When the neutral Ge_Pt defect (5-fold site) in Ba2CuGe4Pt3 in P-4m2, #115 (30 atoms per supercell, pure elements as reference) is calculated with PET-OMat-S (machine-learned potential), the formation energy is 0.84 eV.
When the neutral V_Zn defect in AgCu3Zn4 in P4/mmm, #123 (32 atoms per supercell, pure elements as reference) is calculated with r²SCAN+SOC (remark: doubtful: it includes the strain energy of another functional's geometry), the formation energy is 1.13 eV.
We ran HSE06 hybrid DFT on the neutral V_Lu defect in Ge2Lu2O7 in C2/m, #12 (33 atoms per supercell, pure elements as reference) (remark: doubtful: it includes the strain energy of another functional's geometry) and found that its formation energy is 16.53 eV.
When the neutral F_i defect in F7InSc2 in Cmmm, #65 (30 atoms per supercell, pure elements as reference) is calculated with HSE06 hybrid DFT, the formation energy is -1.78 eV.
When the neutral V_Fe defect (14-fold site) in BFe6Si2 in P31m, #157 (27 atoms per supercell, pure elements as reference) is calculated with r²SCAN+rVV10, the formation energy is 2.06 eV.
We ran DFT (PBEsol) on the neutral V_As defect (site 1 of 2) in As5Ga6P in P31m, #157 (36 atoms per supercell, pure elements as reference) (remark: doubtful) and found that its formation energy is 2.86 eV.
When the neutral Ag_Pt defect in AgMgPdPt in Pmmm, #47 (32 atoms per supercell, pure elements as reference) is calculated with r²SCAN-L (remark: doubtful: it includes the strain energy of another functional's geometry), the formation energy is 0.47 eV.
We ran DFT-LDA on a neutral Cu-on-Sn antisite in Sr2Cu4SnGe3 in P-4m2 (40-atom cell, from the pure elements) (remark: doubtful: it includes the strain energy of another functional's geometry) and found that its formation energy is 0.98 eV.
When a neutral Br vacancy (site 1 of 3) in K2CuBr3 in Pnma (48-atom cell, from the pure elements) is calculated with r2SCAN meta-GGA, the formation energy is 4.05 eV.
We ran MACE-MPA-0 (machine-learned potential) on the neutral In_La defect in Ga4InLa2Pt3 in P-4m2, #115 (30 atoms per supercell, pure elements as reference) and found that its formation energy is 3.04 eV.
When a neutral Bi-on-Ti antisite in Ti6InBi in Pm-3 (32-atom cell, from the pure elements) is calculated with r2SCAN meta-GGA, the formation energy is 0.75 eV.
When the neutral V_Al defect (next to 4 Co, 3 Cu and 1 Ru) in Al4Co2CuRu in R-3m, #166 (32 atoms per supercell, pure elements as reference) is calculated with optPBE-vdW, the formation energy is 2.34 eV.
We ran PET-OMat-S (machine-learned potential) on the neutral W_Ta defect (site 3 of 3) in Mo6Ta5W in Immm, #71 (24 atoms per supercell, pure elements as reference) and found that its formation energy is 0.17 eV.
We ran DFT-LDA on the neutral V_O defect (site 3 of 6) in Ge4O12TiZr in C2, #5 (36 atoms per supercell, pure elements as reference) (remark: doubtful: it includes the strain energy of another functional's geometry) and found that its formation energy is 4.26 eV.
When a neutral Fr interstitial in Fr4AuCl3 in Cmmm (32-atom cell, from the pure elements) is calculated with r2SCAN meta-GGA, the formation energy is 1.49 eV.
When the neutral V_Sr defect (site 1 of 2) in BiO3Sr in R3, #146 (30 atoms per supercell, pure elements as reference) is calculated with DFT (PBEsol), the formation energy is 7.16 eV.
We ran MACE-MPA-0 (machine-learned potential) on the neutral V_Sn defect in Mg2SnTi in P4/mmm, #123 (32 atoms per supercell, pure elements as reference) and found that its formation energy is 2.46 eV.
When the neutral S_i defect in MgS in Pmmn, #59 (S-rich limit, 72-atom supercell) is calculated with r2SCAN meta-GGA, the formation energy is 0.57 eV.
We ran MACE-MPA-0 (machine-learned potential) on a neutral S-on-Se antisite (site 2 of 2) in Cd5S2Se3 in C2 (40-atom cell, from the pure elements) and found that its formation energy is 0.01 eV.
When the neutral Cu_i defect in Al7Cu2LaY2 in C2/m, #12 (36 atoms per supercell, pure elements as reference) is calculated with DFT (PBEsol), the formation energy is 2.24 eV.
When a neutral Ag vacancy in AgCu2VSe4 in P-42m (32-atom cell, from the pure elements) is calculated with optB88-vdW (remark: doubtful: it includes the strain energy of another functional's geometry), the formation energy is 0.35 eV.
When a neutral Pt vacancy (12-fold site) in Pt5CuP in P4/mmm (28-atom cell, from the pure elements) is calculated with HSE06 hybrid DFT (remark: doubtful: it includes the strain energy of another functional's geometry), the formation energy is 1.37 eV.
We ran r²SCAN+D3(BJ) on the neutral O_i defect in Hf3N2Sc in P-3m1, #164 (36 atoms per supercell, pure elements as reference) (remark: doubtful: it includes the strain energy of another functional's geometry) and found that its formation energy is -5.39 eV.
We ran r2SCAN meta-GGA on the neutral Cd_Ag defect in Ag3C6CdN6Rb in P312, #149 (34 atoms per supercell, pure elements as reference) and found that its formation energy is 0.85 eV.
When the neutral Ta_Ni defect (site 2 of 5) in Ni14TaZn in P4/mmm, #123 (32 atoms per supercell, pure elements as reference) is calculated with r2SCAN meta-GGA (remark: doubtful: it includes the strain energy of another functional's geometry), the formation energy is -0.74 eV.
We ran HSE06 hybrid DFT on the neutral Al_Mo defect in Al3Mo2Zn9 in P-3m1, #164 (42 atoms per supercell, pure elements as reference) (remark: doubtful: it includes the strain energy of another functional's geometry) and found that its formation energy is 2.31 eV.
We ran DFT-LDA on the neutral V_Ca defect in Ca2InZn2 in P4/mbm, #127 (30 atoms per supercell, pure elements as reference) (remark: doubtful: it includes the strain energy of another functional's geometry) and found that its formation energy is 2.41 eV.
We ran DFT-LDA on the neutral Ti_La defect in LaNaO6Ti2 in R3, #146 (40 atoms per supercell, pure elements as reference) (remark: doubtful: it includes the strain energy of another functional's geometry) and found that its formation energy is 3.57 eV.
When the neutral V_C defect in CMo2 in Pnnm, #58 (Mo-rich limit, 24-atom supercell) is calculated with r2SCAN meta-GGA, the formation energy is 0.72 eV.
We ran PET-OMat-S (machine-learned potential) on the neutral V_Cr defect in Cr4ScTa in F-43m, #216 (24 atoms per supercell, pure elements as reference) and found that its formation energy is 2.87 eV.
When the neutral Se_S defect (site 1 of 2) in Cd5S2SeTe2 in Cm, #8 (30 atoms per supercell, pure elements as reference) is calculated with DFT (PBEsol), the formation energy is 0.11 eV.
When a neutral Ni vacancy (12-fold site) in TiNi3Si4 in Pmc21 (32-atom cell, from the pure elements) is calculated with HSE06 hybrid DFT (remark: doubtful: it includes the strain energy of another functional's geometry), the formation energy is 2.06 eV.